DFT results

Q: What does GGA-PBEsol give for TaTiZnSi (No. 69)?
A: The ΔEf is -0.32 eV/atom.

Task: estimate the GGA-PBEsol result for MnPd2Li (No. 225).
Answer: ΔEf -0.28 eV/atom

Q: What does LDA give for SnGe3 (P3m1)?
A: The ΔEf is 0.06 eV/atom.

Task: estimate the PET-OMat-S+D3(BJ) (machine-learned potential) result for an atomically thin sheet of InAlS3 (No. 8) (1 layer).
Answer: ΔEf -0.82 eV/atom

Q: What does RPBE give for ordered Ga0.5Al0.5P (No. 160) (remark: doubtful: it includes the strain energy of another functional's geometry)?
A: The ΔEf is -0.52 eV/atom.

Q: What does LDA give for ordered Hf0.75Zr0.25N (No. 44)?
A: The ΔEf is -2.17 eV/atom.

Q: What does SevenNet-0+D3(BJ) (machine-learned potential) give for CaPbTi2O6 (No. 25)?
A: The ΔEf is -2.82 eV/atom.

In experiments on Cu2O (Pn-3m), the formation enthalpy is -168.6 kJ/mol (cubic).
Q: What does GGA-PBE give for cuprite cuprous oxide?
A: The ΔEf is -0.39 eV/atom.

When InSe (phase not stated) is measured, the formation enthalpy is -118 kJ/mol (298.15 K).
Task: estimate the r²SCAN result for β-indium monoselenide (No. 194) (remark: doubtful: it includes the strain energy of another functional's geometry).
Answer: ΔEf -0.67 eV/atom

Q: What does GGA-PBEsol give for ordered Ta0.5Nb2.5N5 (No. 8)?
A: The ΔEf is -1.04 eV/atom.

Task: estimate the r²SCAN result for Sn2Si3Ge5 (Imm2) (remark: doubtful: it includes the strain energy of another functional's geometry).
Answer: ΔEf 0.07 eV/atom

Q: What does rev-vdW-DF2 give for an atomically thin sheet of Mo3ReS8?
A: The ΔEf is -0.83 eV/atom.

Task: estimate the GGA-PBE result for AuGaGeTeSe3 (P1).
Answer: ΔEf -0.28 eV/atom

Task: estimate the PBE+D3(BJ) result for ordered In0.5Ga0.5Se0.5Te0.5 (No. 160).
Answer: ΔEf -0.35 eV/atom

Q: What does PET-OMat-S+D3(BJ) (machine-learned potential) give for MoSeTe (No. 62)?
A: The ΔEf is -0.47 eV/atom.

As measured, NiSi (Pnma) has a formation enthalpy of -85.3 kJ/mol (298 K).
Q: What does LDA give for MnP-type nickel monosilicide (remark: doubtful: it includes the strain energy of another functional's geometry)?
A: The ΔEf is -0.59 eV/atom.